DFT results

Pd4NiPt4 in I4/mmm was studied in PBEsol, where its volume per atom equals 14 Å^3/atom. Within r2SCAN, a neutral Sn interstitial in Zr5Sn3S in P63/mcm (36-atom cell) is found to have a largest displacement of a host atom of 2.356 angstrom. The (010) surface of ordered Pt3Ge1.5Si0.5 in Amm2 (5.2 Å slab) was studied in HSE03, where its calculated band gap E_g equals 0.0 eV. Within HSE06, Si_Se in rocksalt SnSe in Fm-3m (1/16 substitution) is found to have a calculated E_gap (HOMO-LUMO) of 0.000 eV. B2PN in Amm2 was studied in r2SCAN+rVV10, where its calculated density equals 2.233 g/cm^3, its mean NN distance equals 1.556 angstrom, its mean nearest-neighbour (NN) distance of nitrogen for a coordination number of 3 equals 1.517 angstrom and its mean nearest-neighbour (NN) distance of phosphorus for a coordination number of 3 equals 1.806 angstrom. NbVMo6 in P4/mmm was studied in PBEsol, where its near-Fermi-level density of states (DOS, window half-width ≈ 0.4 eV) equals 0.551 states/eV per atom. TiSe in Pnma was studied in LDA, where its near-Fermi-level density of states (DOS, window half-width ≈ 0.2 eV) equals 0.588 states/eV per atom. The (0001) surface of FeRh4Si2 in R-3m (6.6 Å slab) was studied in PBEsol+DMFT, where its largest long-lived d-shell local moment in the paramagnetic state equals 2.821 μB and its largest instantaneous d-shell magnetic moment equals 2.992 μB. The (10-10) surface of CoIn6Bi2 in P-62m (20.7 Å slab) was studied in r2SCAN (remark: doubtful: the cells may differ in a second way, such as a distortion that only some of them made, so their differences needn't come from the stated change), where its film thickness measured between the outermost atomic centers equals 17.77 angstrom. Zr_Ti in TiNbGaAl in Pmmm (1/8 substitution) was studied in r2SCAN, where its substitution energy equals 0.3 eV. The (110) surface of Sc5Co4Pd in P4/mmm (6.5 Å slab) was studied in r2SCAN+rVV10, where its surface energy per unit area equals 2.0 J/m2. Hf3SnO8 in C2/m was studied in HSE06, where its length of lattice vector a equals 9.641 angstrom, its b-axis lattice constant equals 6.435 angstrom and its c-axis length equals 4.820 angstrom. Within PBEsol, Ir_Rh (12-fold site) in Rh3CuGa4 in C2/m (1/12 substitution) is found to have a substitution energy of 0.5 eV. Within PBEsol+D3(BJ), He_i^{0} in UIrSi in Pnma (24-atom cell, chemical potentials of the pure elements) (remark: doubtful: it includes the strain energy of another functional's geometry) is found to have a formation enthalpy of 2.6 eV. Within r2SCANh, Rb2KAg3Sb2 in R-3m is found to have a calculated max. energy gap near E_F of 1.958 eV and a calculated E_gap (HOMO-LUMO) of 1.958 eV. Within PBEsol, Nb2FeB2 in P4/mbm is found to have a length of lattice vector a of 5.834 angstrom and a c-axis length of 3.258 angstrom.